Calculated properties

[r2SCAN] Na3AgCl4 (I4/mmm): average QTAIM atomic volume of Na = 9.1 Å³, average QTAIM atomic volume of Ag = 20.0 Å³, average QTAIM atomic volume of Cl = 31.9 Å³
[r2SCAN] Mg2NbPd9 (P4/mmm): average QTAIM atomic volume of Mg = 5.5 Å³, average QTAIM atomic volume of Nb = 12.5 Å³, average QTAIM atomic volume of Pd = 17.7 Å³